Simulation summary

| Crystal | Symmetry | Theory | ΔE_f [eV per atom] |
|---|---|---|---|
| W2RuTiN4 | #38 | PET-OMAD-S (machine-learned potential) | -0.63 |
| CsKO | #129 | r2SCAN | -0.97 |